Crystal & Symmetry & System & Functional & Remark & Result \\
\hline
perovskite (BaTiO$_3$)_8 cell with Al occupying 1 and Nb occupying 1 of the Ti positions & - & lowest arrangement found, stress-free, space group Cm & HSE06 on r2SCAN+rVV10 geometries & not checked against measurements & calculated band gap 3.3 eV \\
a-InGaO (In:Ga = 1:2) & - & In atom (bonded to 6 O; 2.87 Å from the defect) at interstitial H (charge -1; as a hydroxyl; nearest metals Ga at 2.4 Å, Ga at 2.5 Å, Ga at 2.6 Å, Ga at 2.6 Å and In at 2.8 Å) & LAK on r2SCAN geometries & such values missed their lab check, which had only other elements; a learned potential made the glass; metals trap two of the electrons, and in HSE06 such forms are almost never as stable as charge +1; includes a lasting rearrangement of the glass; the sign means little, as η is near 1 & quadrupole coupling C_Q of ¹¹⁵In -118 MHz \\
a-Si$_2$N$_2$O slab carrying 1.7 NH$_2$, 3.4 OH and 3.4 NH per nm² of surface & - & etch step (*N)(*O)2SiF + HF(g) + HF(g) → (*O)2SiF2 + *NH + HF(g) (HF breaking the Si-N back bond, with a second HF as the proton's relay), at the Si that starts bonded to F at 1.59, O at 1.62, O at 1.62 and N at 1.70 Å, whose 1.70 Å bond breaks, 1.18 nm² cell & HSE06-D3(BJ)//r2SCAN+rVV10 & one patch of a glass that a learned potential made; one site of one small amorphous model; the surface is metastable, as it has a lower form & highest occupied level of the slab (before the step, relative to vacuum) -6.69 eV; lowest unoccupied level of the slab (before the step, relative to vacuum) -1.42 eV \\
adsorbate-free Pd(111) & - & C atom (in CH3Ga; bonded to 3 H and Ga) of reacted GaMe3 (split into CH3Ga (on Pd) and 2 × CH3 (on Pd)), coverage 0.95 per nm² & r2SCAN+rVV10 & other products may be lower & bond length C-H 1.09 Å; bond length C-Ga 1.95 Å; height above the adsorbate-free surface's top heavy atom 3.8 Å \\
the transition state of the gas-phase protolysis SiH2Cl2 + H2 → SiH3Cl + HCl & - & singlet path & ωB97X-D3(BJ) & - & H-Cl distance (forming bond) 1.72 Å; H-Cl Mayer bond order (forming bond) 0.28 \\
amorphous In-Ga-Zn oxide (In:Ga:Zn = 3:1:1) & - & Zn atom (bonded to 4 O; 3.11 Å from the defect) at an O vacancy holding one H (charge +1; as H on metal; the missing O was bonded to 4 In; nearest metals In at 2.1 Å, In at 2.3 Å, In at 2.3 Å, In at 2.5 Å and In at 3.1 Å) & LAK on r2SCAN geometries & such values missed their lab check; a learned potential made the glass & quadrupole coupling C_Q of ⁶⁷Zn 15.0 MHz \\
splitting of surface-bound SiH$_2$I$_2$ into surface-bound SiH$_2$I and I on the Ni/Si-terminated (111) face of NiSi already carrying 6.9 adsorbed chlorine atoms per square nanometer & - & 1.16 nm² cell & RPBE//rev-vdW-DF2 & the barrier may be too low, as DFT didn't follow the whole path & reverse activation barrier from the separately adsorbed products 1.46 eV; energy of the transition state relative to the gas-phase reactant 2.34 eV \\
one Ta atom adsorbed on 4% biaxially tensile-strained free-standing pristine monolayer 1H-MoS$_2$ & - & - & r2SCAN+rVV10 & this method missed its lab check & binding energy (at its deepest site, against the free atom, positive if bound) 5.53 eV; energy relative to bulk Ta (at its deepest site) 2.78 eV \\
Nb3Al & Pm-3n & free-standing 0.98 nm thick (100) film, 7 atomic layers, both faces Al/Nb-terminated & PBEsol on rescaled r2SCAN geometries & not checked against measurements & excess energy over the bulk crystal (0 K, surplus atoms referred to Al metal) 0.467 eV/atom; excess energy per nominal surface area (0 K, surplus atoms referred to Al metal) 2.11 J/m² \\
F-on-N substitution near the Si$_3$N$_4$/polar GaN interfaces & - & 6.1 Å into the GaN from interface 1, the Ga face, (0001), of GaN against Si3N4 & HISS & one site in one model; shallow levels aren't counted & stable charge with the Fermi level at the VBM of GaN 2 e; stable charge with the Fermi level at the CBM of GaN 0.00 e \\
cyclo[C(CHO)CHCHCHCH]* + O* → cyclo[C(CO)CHCHCHCH]* + OH* on Pt(111) & - & - & harmonic transition-state theory on RPBE//rev-vdW-DF2 & - & log10 of the forward rate constant in s⁻¹ (200 °C, per site at unit coverages) 0.5; log10 of the forward rate constant in s⁻¹ (300 °C, per site at unit coverages) 2.7; log10 of the forward rate constant in s⁻¹ (400 °C, per site at unit coverages) 4.3; log10 of the backward rate constant in s⁻¹ (300 °C, per site at unit coverages) -4.6 \\
otherwise H-terminated Si(001)-2×1 & - & band of the antisymmetric deformation of SiH3 bonded to Ge (mixed with the antisymmetric deformation of SiH3 bonded to Si; 2 modes per cell) at the reacting site after the step Si2H6(g) → SiH3* + SiH3* (at neighbouring atoms of two dimers in one row (bare Si and bare Ge)), 2.4 nm² cell & r2SCAN+rVV10 & not checked against measurements; the product may have lower forms & infrared intensity (per cell, field normal to the surface) 1.0 km/mol \\
a-InGaO (In:Ga = 1:1) & - & Ga atom (bonded to 4 O; to 5 O without the defect; 2.31 Å from the defect) at an O vacancy (charge +2; the missing O was bonded to 3 In and 1 Ga; nearest metals In at 2.0 Å, In at 2.1 Å, Ga at 2.3 Å, In at 2.5 Å and Ga at 3.3 Å) & HSE06 on r2SCAN geometries & such values missed their lab check; a learned potential made the glass & quadrupole coupling C_Q of ⁷¹Ga 32.0 MHz \\
ScAl & Pm$\bar{3}$m, No. 221 & Pd solute, rich limits set by the pure elements or spontaneous vacancies, ignoring other compounds & optB86b-vdW on r2SCAN geometries & the same calculation in r2SCAN missed its lab check; this route is in doubt & equilibrium activation energy of diffusion by Al vacancies, from its most stable site (Sc-rich) 2.83 eV; equilibrium activation energy of diffusion by Al vacancies, from its most stable site (Al-rich) 4.58 eV \\
a-GaZnO (Ga:Zn = 1:1) & - & H atom (neighbours Zn at 1.57 Å (which has 3 O), Ga at 1.84 Å (4 O); nearest O at 2.32 and 2.50 Å) at an O vacancy holding one H (charge -1; as H on metal; the missing O was bonded to 1 Ga and 3 Zn; nearest metals Zn at 1.7 Å, Ga at 1.7 Å, Zn at 1.8 Å, Zn at 2.1 Å and Zn at 3.7 Å) & DFT-r2SCAN & such values missed their lab check, which had only other elements; a learned potential made the glass; it may ionize in a larger cell; metals trap two of the electrons & quadrupole coupling C_Q of ²H 0.067 MHz; field-gradient asymmetry η 0.30 \\
hydrogenated amorphous silicon carbide (SiC:H) with 42% H (modelled as Si40C44H60) & - & reaction Si-C + H2S → Si-SH + H-C of one molecule with one Si-C bond, at one 1.88 Å bond picked as typical, with the attacked Si bonded to 4 C, and the leaving C to 2 H and 2 Si at angles of 107°, 108° and 111° to the bond & r2SCAN+rVV10 & the glass is a bond-switching model & zero-point correction to the energy of the molecule beside the bond before it reacts (relative to the free gas and the empty glass) 0.06 eV; zero-point correction to the transition-state energy (relative to the free gas and the empty glass) 0.10 eV; zero-point correction to the reaction energy (from the free gas and the empty glass) 0.22 eV \\